We ran MS-B86bl on Ga2TeS (P3m1) (P3m1 order with 17% unlike pairs) (remark: doubtful: it includes the strain energy of another functional's geometry) and found that its configurational energy (P63mc ordering taken as zero) is -0.706 meV/atom.